Calculated properties

[harmonic transition-state theory on r²SCAN+rVV10//rev-vdW-DF2] the reaction RhF6* → RhF5* + F* on Rh(111) precovered with 11.9 Al per nm², 1.01 nm² cell (remark: the same calculation in rev-vdW-DF2 missed its lab check on clean surfaces' barriers; the search may have missed a lower arrangement of the layer; the slab's lower magnetic state isn't used; may be too fast, as any rise to the separated fragments isn't counted; further bonds break past the saddle): log10 of the reaction probability per collision from the gas (300 °C) = 0.0